DFT results

Cd₃ZnSe₄ [Cm], (010) surface plane, 4.2-Å-thick slab; GGA-PBEsol; EA: 3.68 eV
polar orthorhombic ZrO₂, (100) surface plane, 13.1-Å-thick slab; r²SCAN; EA: 3.49 eV; vs lab value: ZrO2 (phase not stated): electron affinity = 2.5 eV